Computed values

- Cu2O, doped with 10^15.1 cm⁻³ N, grown at 700 °C with anion share 1: VASP (PBEsol) acceptor binding energy 0.145 eV